Simulation summary

[HSE06] SrMgH4 [Cmc21], Sc substituting for Sr, 1 in 8 (remark: doubtful: it includes the strain energy of another functional's geometry): ΔE_sub = 1.4 eV
[LDA] Ga5In2Sb7 [Cm, no. 8], Si substitutional on Sb (site 3 of 7), 1 out of 21 (remark: doubtful: it includes the strain energy of another functional's geometry): ΔE_sub = 0.7 eV
[WC] Cu3AsS4 [I-42m, no. 121], Al substitutional on Cu (site 1 of 2), 1 out of 12 (remark: doubtful: it includes the strain energy of another functional's geometry): ΔE_sub = -1.6 eV
[LDA] NiAu4Cu3 [Pmmm], neutral Cu-on-Ni antisite, 32-atom cell, from the pure elements (remark: doubtful: it includes the strain energy of another functional's geometry): defect formation enthalpy ΔHf = -0.4 eV
[vdW-DF-cx] TiNiAl2 [P3m1], (11-20) surface, 5.6 Å film: work function = 3.8 eV
[WC] MgLaAu4Zn2 [R-3m], neutral La vacancy, 32-atom cell, from the pure elements (remark: doubtful: it includes the strain energy of another functional's geometry): defect formation enthalpy ΔHf = 5.3 eV
[HISS] HgAg3Nb6 [Amm2, no. 38]: average volume per atom = 18 A^3/atom
[HSE06] AlTa2 [I41/amd, no. 141], Ti substitutional on Ta (next to 6 Al and 6 Ta), 1 out of 16: near-Fermi-level density of states (DOS, window half-width ≈ 0.4 eV) = 0.385 states/eV per atom